HSE gives a germanium vacancy (V_Ge) in the vicinity of the Ge(001)-HfO₂ interface (4-fold Ge-coordinated site in Ge, 7.5 Å away from interface 1, where the upper Ge(001) face meets HfO₂) (remark: one site in one model; not converged with the cell's size; this method missed its lab check) a defect level for the vertical transition from charge -1 to -2, measured from the germanium valence band edge of 0.44 eV, a Franck-Condon shift in the final state of the -1 → -2 charge transition of 0.21 eV, a defect level for the vertical transition from charge -2 to -1, measured from the germanium valence band edge of 0.08 eV, a Franck-Condon shift in the final state of the -2 → -1 charge transition of 0.15 eV and a ΔQ (-1/-2) of 4.9 amu^½ Å.
HSE predicts that a Ge vacancy near the interface of GeO2 on Ge(001) (5.1 Å into the Ge from interface 1, at a site bonded to 4 Ge) (remark: one site in one model; one charge is only metastable; not converged with the cell's size; this method missed its lab check) has a defect level for the vertical transition from charge +1 to 0, measured from the germanium valence band edge of -0.21 eV, a Franck-Condon shift in the final state of the +1 → 0 charge transition of 0.18 eV and a ΔQ (+1/0) of 4.6 amu^½ Å.